Computed values

[harmonic transition-state theory on RPBE//rev-vdW-DF2] cyclo[C(CHCH)CHCHCHCHCH]* → cyclo[C(CHC)CHCHCHCHCH]* + H* on Ru(10-11): log10(k1/s⁻¹), forward step, T = 200 °C = 9.2, log10(k1/s⁻¹), forward step, T = 300 °C = 9.9, log10(k1/s⁻¹), forward step, T = 400 °C = 10.4, log10 of the reverse rate constant in s⁻¹ at 300 °C, per site at unit coverages = 6.2
[harmonic transition-state theory on optB88-vdW//rev-vdW-DF2] cyclo[CCHCHCHCHCH]* → cyclo[CCCHCHCHCH]* + H* on Mo(110) (remark: the same calculation in rev-vdW-DF2 missed its lab check on barriers): log10(k1/s⁻¹), forward step, T = 200 °C = 5.0, log10(k1/s⁻¹), forward step, T = 300 °C = 6.5, log10(k1/s⁻¹), forward step, T = 400 °C = 7.5, log10 of the reverse rate constant in s⁻¹ at 300 °C, per site at unit coverages = 0.8